{"formula": "the Si adatom on Mo/Si-terminated C11b MoSi2(110)", "case": "ideal cut", "xc": "GGA-PBEsol", "remark": "not checked against measurements; this ideal face wouldn't be stable in equilibrium; may not be converged with the cell's size", "effective formation energy (against the bulk, stoichiometric crystal at 300 °C) [eV]": -0.12}